r2SCAN meta-GGA run on V2CrSi in Ama2, #40 finished: DOS at EF = 0.46 per eV per atom
r2SCAN meta-GGA run on CoPt4Cu5 in P-1, #2 finished: DOS at EF = 0.53 per eV per atom
r2SCAN meta-GGA run on YMgZn4 in F-43m, #216 finished: DOS at EF = 0.32 per eV per atom
r2SCAN meta-GGA run on Ru3AlSi2 in P4/mmm finished: DOS at EF = 0.23 per eV per atom
r2SCAN meta-GGA run on LaPdZn in P-62m, #189 finished: DOS at EF = 0.67 per eV per atom
r2SCAN meta-GGA run on Hf2Mn3Ni in R-3m finished: DOS at EF = 0.66 per eV per atom
r2SCAN meta-GGA run on La2Pd6As3 in P-62m finished: DOS at EF = 0.33 per eV per atom
r2SCAN meta-GGA run on Sc2Rh3Ge5 in Cmc2_1, #36 finished: DOS at EF = 0.35 per eV per atom
r2SCAN+rVV10 run on cobalt(II) sulfide in C2/m, #12 finished: DOS at EF = 0.46 per eV per atom
r2SCAN meta-GGA run on BaPtPb3 in I4mm, #107 finished: DOS at EF = 0.34 per eV per atom
r2SCAN meta-GGA run on Zr4PtCu3 in Pmm2, #25 finished: DOS at EF = 0.73 per eV per atom
r2SCAN meta-GGA run on La10Sn3Sb3 in P-62m finished: DOS at EF = 0.63 per eV per atom
r2SCAN meta-GGA run on Pd6AuIn in P-6m2, #187 finished: DOS at EF = 1.08 per eV per atom
r2SCAN meta-GGA run on Hf4SnC2Bi in P-6m2, #187 finished: DOS at EF = 0.38 per eV per atom
r2SCAN+rVV10 run on K2TlTeS in P2_1/m, #11 finished: DOS at EF = 0.12 per eV per atom
r2SCAN+rVV10 run on AgZn2Te3 in Cc, #9 finished: DOS at EF = 0.44 per eV per atom
r2SCAN meta-GGA run on Tm3Os in Pnma, #62 finished: DOS at EF = 0.61 per eV per atom
r2SCAN meta-GGA run on Ce3Ru4Al12 in P63/mmc finished: DOS at EF = 0.43 per eV per atom
r2SCAN meta-GGA run on LaScW2C3 in Cm finished: DOS at EF = 0.20 per eV per atom
r2SCAN meta-GGA run on Ba3CaAg2 in C2/m finished: DOS at EF = 0.83 per eV per atom
r2SCAN meta-GGA run on SrMgZn2Ge2 in P-3m1, #164 finished: DOS at EF = 0.12 per eV per atom
r2SCAN meta-GGA run on LaAuZn2Ge in Imm2, #44 finished: DOS at EF = 0.33 per eV per atom
r2SCAN meta-GGA run on Zr6CuAu in Pm-3, #200 finished: DOS at EF = 1.18 per eV per atom
r2SCAN meta-GGA run on Pd2PtAs in Cmcm finished: DOS at EF = 0.37 per eV per atom
r2SCAN meta-GGA run on La3Ir3Ga in Cmcm, #63 finished: DOS at EF = 0.45 per eV per atom
r2SCAN meta-GGA run on Rh3PtGa2 in Pmc2_1, #26 finished: DOS at EF = 0.64 per eV per atom
r2SCAN meta-GGA run on TaNi14Zn in P4/mmm, #123 finished: DOS at EF = 0.98 per eV per atom
r2SCAN meta-GGA run on Ba2MgIn in Fm-3m finished: DOS at EF = 0.91 per eV per atom
r2SCAN meta-GGA run on LiTi2CoIr2Al2 in P-4m2, #115 finished: DOS at EF = 0.59 per eV per atom
r2SCAN meta-GGA run on Mn2Pd9Ag in P4/mmm, #123 finished: DOS at EF = 0.84 per eV per atom
r2SCAN+rVV10 run on Sr3Pd4Bi2 in C2/m, #12 finished: DOS at EF = 0.20 per eV per atom
r2SCAN meta-GGA run on Ti4V2Al3N3 in C2/c finished: DOS at EF = 0.39 per eV per atom